Hf_Zr in barium zirconium titanium oxide (Ba2ZrTiO6) [Fm-3m, #225] (1-in-4 replacement) was studied in r2SCAN, where its substitution energy equals -0.2 eV.

As substituting for Se (site 3 of 4) in a sheet of Ta3CrSe8 (1 in 24) was studied in LDA (remark: doubtful), where its substitution energy equals 1.1 eV.

Pb_Ga (site 2 of 2) in indium gallium aluminum arsenide (InGaAlAs3) [Cm, #8] (1-in-6 replacement) was studied in PBE (remark: doubtful: it includes the strain energy of another functional's geometry), where its substitution energy equals 1.5 eV.

Within r2SCAN, Hf_Zr in zirconium cobalt silicide (Zr4Co7Si6) [Im-3m, #229] (1-in-8 replacement) is found to have a substitution energy of 0.0 eV.